Calculated properties

* Pt4AlGa3Ge4 (space group P-43m), +1% uniaxial strain along [001]: CHGNet 0.3.0 (machine-learned potential) ΔE vs. the undeformed cell -0.022 meV/atom, uniaxial stress (tension positive) -0.134 GPa
* zirconium triselenide (space group P21/m, no. 11), (001) plane strained biaxially by +1.5%: r2SCAN+D3(BJ) ΔE vs. the undeformed cell 4.103 meV/atom, mean in-plane stress (negative in compression) 1.784 GPa
* tetragonal SrHfO3 (space group I4/mcm), +4.5% biaxial strain in the (100) plane, other dimensions held: PET-OMat-S (machine-learned potential) ΔE vs. the undeformed cell 60.37 meV/atom, mean in-plane stress (negative in compression) 13.87 GPa
* ilmenite-type zinc tin trioxide (space group R-3, no. 148), uniaxially strained by +3.6% along [0001]: r²SCAN ΔE vs. the undeformed cell 8.330 meV/atom, uniaxial stress (tension positive) 6.537 GPa